a single Bi adatom on Ta(110) by RPBE (remark: the same calculation in r2SCAN+rVV10 missed its lab check on metal adatoms) → adsorption energy from the free atom (negative if bound) -3.671 eV
amorphous oxide with a metal composition of In:Ga:Zn = 10:1:1, O atom (bonded to 2 In and 1 Ga; 2.59 Å from the defect) at interstitial H (charge -1; as a hydroxyl; nearest metals Zn at 2.5 Å, In at 2.6 Å, In at 2.8 Å, In at 2.9 Å and In at 3.3 Å) by LAK on r2SCAN geometries (remark: such values missed their lab check; a learned potential made the glass; it may ionize in a larger cell; metals trap two of the electrons, and in HSE06 such forms are almost never as stable as charge +1) → quadrupole coupling C_Q of ¹⁷O 4.53 MHz
gas-phase protolysis Pt(MeCp)(CH3)2F + HF → Pt(MeCp)(CH3)F2 + CH4 by r2SCAN-D4//ωB97X-D3(BJ) (remark: the same calculation in ωB97M-V missed its lab check on transition metals' reaction enthalpies) → reaction enthalpy at 298 K 5.1 kJ/mol
monoclinic HfO₂ [P2₁/c], Y–Y complex (Y_Hf–Y_Hf), charge -1, spin 1/2, about C1 symmetry, nucleus: Hf with 7 O at 2.05 to 2.21 Å, 2.09 Å from the atom with the most spin by HSE06 (remark: a lower, rearranged state exists; the isotropic part lacks core polarization) → principal ¹⁷⁷Hf hyperfine value (smallest in size) -20.4 MHz, principal ¹⁷⁷Hf hyperfine value (middle in size) -21.7 MHz, principal ¹⁷⁷Hf hyperfine value (largest in size) -23.4 MHz
hydroxylated α-Al₂O₃(0001) with 15.3 bridging OH per nm², reaction O-H* + (O)2Si(OEt)2* → (O)3Si(OEt)* + EtOH (later ligand exchange; following O-H* + Si(OEt)4 → O-Si(OEt)3* + EtOH and then O-H* + O-Si(OEt)3* → (O)2Si(OEt)2* + EtOH; the grafted Si is bonded to two O of the surface), calculated in a cell of 1.37 square nanometers by HSE06-D3(BJ)//r2SCAN+rVV10 (remark: r2SCAN+rVV10 missed its lab check on barriers) → activation barrier 1.22 eV, reverse barrier (from the adsorbed products) 0.70 eV
gas-phase adduct of Al(NH₂)₂Cl with NH₃ preceding protonolysis to Al(NH₂)₃ and HCl, singlet state by ωB97X-D3(BJ) → H-Cl distance (bond that the reaction forms) 3.14 Å, H-Cl Mayer bond order (bond that the reaction forms) 0.00
sinoite (Si₂N₂O), Si-site Cr (Cr_Si), charge 0, spin 1, about C1 symmetry, nucleus: O with 1 Si at 1.63 Å and 1 Cr at 1.73 Å, 1.73 Å from the atom with the most spin by PBEsol on HSE06 geometries → isotropic ¹⁷O hyperfine coupling a 2.79 MHz, axial ¹⁷O hyperfine coupling b (A∥ = a + 2b) 1.72 MHz, quadrupole coupling eQVzz/h of ¹⁷O -3.20 MHz, net spin on the atom (in its Voronoi cell) 0.025 electrons
Nb at an Ti site in a-Ti₄₂Si₈N₅₀, averaged over the different sites by RPBE on r2SCAN geometries (remark: not checked against measurements; a learned potential made the glass) → substitution energy (against bulk Nb and bulk Ti) 1.12 eV
Ru(0001) + 1/4 ML O (hcp hollows, 2×2), band of the antisymmetric In-C stretch of CH3 bonded to In (one mode per cell) at the reacting site after the step InMe3 → InMe2* + Me*, cell covering 1.0 square nanometres by PBEsol (remark: another conformer than in r2SCAN+rVV10; the product may have lower forms) → mean length of the stretching bonds 2.119 Å
Cu substituting for Mo at the coincidence interface of tetragonal MoSi2(110) with N-terminated wurtzite AlN(000-1), one solute atom per 0.71 nm², matched at 4:9 surface cells, rotated by 0.1°, AlN strained by -2.8% and -3.1% by r2SCAN (remark: this method missed its lab check; an idealized interface, with no sites tried inside the AlN; may depend strongly on the coverage; the conductor would break within itself first; the fracture surfaces are metastable; includes a transfer of charge that parted faces wouldn't have) → Rice-Wang change in the work of separation per solute atom (negative if embrittling) (solute on the AlN fracture surface) -1.69 eV, change in the work of separation per area (solute on the AlN fracture surface) -0.38 J/m²
amorphous SiO2 with 4.1 OH per nm², reaction O-H* + O-Ga(OH)2* → (O)2Ga(OH)* + H2O (condensation; following O-H* + GaMe3 → O-GaMe2* + CH4 and then O-GaMe2* + H2O → O-GaMe(OH)* + CH4 and then O-GaMe(OH)* + H2O → O-Ga(OH)2* + CH4; the grafted Ga is bonded to one O and one OH of the surface), 1.45 nm² cell by r2SCAN+rVV10 (remark: one patch of a glass that a learned potential made) → H-O distance at the transition state (a bond that the reaction forms) 1.31 Å, O-H distance at the transition state (a bond that the reaction breaks) 1.16 Å, Ga-O distance at the transition state (a bond that the reaction breaks) 1.90 Å, lower bound on the transition state's imaginary frequency 906 cm-1
p(2×2)-O/Ir(111) (0.25 ML, fcc hollow), Cl atom (in Cl3OW; bonded to W, and to Ir of the surface; one of 3 alike) of reacted WOCl4 (split into Cl3OW (on Ir and O) and Cl (on Ir)), adsorbed at a surface density of 0.98 × 10¹⁴ per cm² by PBEsol ΔSCF on r2SCAN+rVV10 geometries (remark: its lab check passed, but had no case like this; other products may be lower) → core-level Cl 2p3/2 binding energy (from the Fermi level, calibrated to one measured line) 198.79 eV